Simulation summary

HfTaSi [Amm2], +3% uniaxial strain along [010] by PBE => maximum distance from Ta to its first-shell neighbors 2.970 Å, mean lateral strain ε_lat -1.176 %
full-Heusler LiPd2Si by PBEsol => average DOS within approximately ±0.2 eV of the Fermi level 0.417 states/eV per atom, average Fermi velocity 7.660 10⁵ m/s, Voigt–Reuss–Hill shear modulus 46.96 GPa, Hill Young's modulus EH 128.2 GPa, second-order elastic constant C11 185.4 GPa, second-order elastic constant C12 145.7 GPa
InCuGa2O4 [P-6m2], -1.6% biaxial strain in the (10-10) plane by PBEsol => strain energy 7.472 meV per atom, average in-plane normal stress (+ tensile, − compressive) -6.287 GPa
yttrium fluoride [Pm-3m] by PBEsol => electron effective mass m* 0.65 m₀